clean (111) facet of Cu, reaction Ru(EtCp)2 → C14H17Ru* + H* (by C-H scission; Ru(EtCp)2 = bis(ethylcyclopentadienyl)ruthenium) at a full inhibitor layer of thiophene (bound by thiophene → C4H3S* + ½ H2; 4.7 per nm²), 1.48 nm² cell / rev-vdW-DF2//r²SCAN+rVV10 (remark: not checked against measurements; the inhibitors move aside, over an unknown barrier) / reaction energy (from the separated reactants to the adsorbed products): 1.48 eV
bare TiN(100), reaction MoO2Cl2 → MoO2Cl* + Cl* at a full inhibitor layer of 1,2-ethanedithiol (bound by ethanedithiol → C2H5S2* + ½ H2; 3.4 per nm²), less one molecule per cell,, 1.78 nm² cell / optB88-vdW//r²SCAN+rVV10 (remark: not checked against measurements; other bonds change too; the reference layer relaxed to a lower form) / reaction energy (from the separated reactants to the adsorbed products): -3.34 eV
clean a-HfO2 surface, reaction [C4H9S]* + Ru(tmm)(CO)3 → [C4H9S]Ru(tmm)(CO)2* + CO (Ru(tmm)(CO)3 = tricarbonyl(trimethylenemethane)ruthenium) at a full inhibitor layer of butanethiol (bound by BuSH → C4H9S* + H*; 0.8 per nm²), 1.19 nm² cell / r²SCAN+rVV10 (remark: not checked against measurements; one patch of a glass that a learned potential made) / reaction energy (from the separated reactants to the adsorbed products): -0.43 eV / reaction energy (from the separated reactants to the separated products): -0.18 eV
bare Si0.5Ge0.5(100), with buckled dimers (p(2×2)), reaction Si3H8 → Si2H5* + SiH3*, 1.22 nm² cell / HSE06-D3(BJ)//r²SCAN+rVV10 (remark: not checked against measurements; one random arrangement of the alloy) / reaction energy (from the separated reactants to the adsorbed products): -2.73 eV
amorphous SiO2 with 4.1 OH/nm², reaction O-H* + Ru(EtCp)2 → O-Ru(EtCp)* + EtCpH (Ru(EtCp)2 = bis(ethylcyclopentadienyl)ruthenium) at a full inhibitor layer of octylphosphonic acid (bound by OctPO3H2 + OH* → PC8H18O3* + H2O; 4.1 per nm²), less one molecule per cell,, 1.45 nm² cell / optB88-vdW//r²SCAN+rVV10 (remark: not checked against measurements; one patch of a glass that a learned potential made; the reference layer relaxed to a lower form; the slab has a lower form) / reaction energy (from the separated reactants to the adsorbed products): 1.17 eV
dimerized Si(100)-(2×1) slab bearing one NH2 per dimer along one side of the row and one H per dimer along the other, reaction Si-H* + Ru(tmm)(CO)3 → Si-Ru(CO)3(tmm·H)* (Ru(tmm)(CO)3 = tricarbonyl(trimethylenemethane)ruthenium) at a full inhibitor layer of butanethiol (bound by BuSH + NH2* → C4H9S* + NH3; 3.4 per nm²), less one molecule per cell,, 1.18 nm² cell / r²SCAN+rVV10 (remark: not checked against measurements) / reaction energy (from the separated reactants to the adsorbed products): -0.10 eV
Ge(100)-(2×1) with two H per dimer, one on each dimer atom, reaction Ge-H* + Si2H6 → Ge-SiH2(SiH3)* + H2, 1.28 nm² cell / HSE06-D3(BJ)//r²SCAN+rVV10 (remark: not checked against measurements; other bonds change too) / reaction energy (from the separated reactants to the adsorbed products): -0.65 eV / reaction energy (from the separated reactants to the separated products): -0.59 eV / desorption energy of the gaseous product: 0.07 eV
bare W(110), reaction AlMe2(OiPr) → AlMe(OiPr)* + Me* (AlMe2(OiPr) = isopropoxodimethylaluminium) at a full inhibitor layer of butanethiol (bound by BuSH → C4H9S* + ½ H2; 6.1 per nm²), less one molecule per cell,, 1.48 nm² cell / rev-vdW-DF2//r²SCAN+rVV10 (remark: not checked against measurements; the inhibitors move aside, over an unknown barrier; the reference layer relaxed to a lower form) / reaction energy (from the separated reactants to the adsorbed products): -0.58 eV
clean (110) facet of Mo, reaction CHO2* + H2 → HCOOH + H* at a full inhibitor layer of HCOOH (bound by HCOOH → CHO2* + ½ H2; 7.2 per nm²), 1.54 nm² cell / rev-vdW-DF2//r²SCAN+rVV10 (remark: r2SCAN+rVV10 missed its lab check on layers' densities and losses) / reaction energy (from the separated reactants to the adsorbed products): 0.56 eV / reaction energy (from the separated reactants to the separated products): 1.64 eV / desorption energy of the gaseous product: 1.08 eV
disordered RuO2 layer on Ru(0001), with 3.8 OH per nm² (a model of ruthenium's native oxide), reaction Ru(EtCp)2 → C14H17Ru* + H* (by C-H scission; Ru(EtCp)2 = bis(ethylcyclopentadienyl)ruthenium) at a full inhibitor layer of bis(dimethylamino)dimethylsilane (bound by SiMe2(NMe2)2 + H* → SiC4H12N* + C2H7N; 1.9 per nm²), less one molecule per cell,, 1.57 nm² cell / optB88-vdW//r²SCAN+rVV10 (remark: not checked against measurements; its electronic state is in doubt; one patch of a glass that a learned potential made) / reaction energy (from the separated reactants to the adsorbed products): 0.00 eV
hydroxylated m-ZrO2(-111) with 4.5 bridging OH/nm², reaction [C4H9S]* + Zr(NMe2)4 → NMe2* + [C4H9S]Zr(NMe2)3 (Zr(NMe2)4 = tetrakis(dimethylamido)zirconium) at a full inhibitor layer of butanethiol (bound by BuSH + OH* → C4H9S* + H2O; 3.0 per nm²), less one molecule per cell,, 1.33 nm² cell / rev-vdW-DF2//r²SCAN+rVV10 (remark: not checked against measurements) / reaction energy (from the separated reactants to the separated products): 0.50 eV
clean (0001) facet of Ru, reaction [C6H5O3P]H* + Ru(EtCp)2 → [C6H5O3P]Ru(EtCp)* + EtCpH (Ru(EtCp)2 = bis(ethylcyclopentadienyl)ruthenium) at a full inhibitor layer of phenylphosphonic acid (bound by PhPO3H2 → PC6H6O3* + ½ H2; 1.9 per nm²), 1.57 nm² cell / r²SCAN+rVV10 (remark: not checked against measurements) / reaction energy (from the separated reactants to the adsorbed products): -0.50 eV / reaction energy (from the separated reactants to the separated products): 1.39 eV